Computed values

crystal & symmetry & theory & volume [Å3/atom] \\
\hline
KNbO$_{6}$SrZr & F$\bar{4}$3m, cubic & PBEsol & 13.4 \\